First-principles data

the Mo (bcc) grain boundary (Σ3, twist, (110) plane) with W solute (one solute per 0.84 nm² of boundary area) was studied in RPBE (remark: the same calculation in r2SCAN missed its lab check), where its segregation energy at the most stable site, relative to a substitutional site in bulk Mo (negative = favorable segregation) equals 0.01 eV.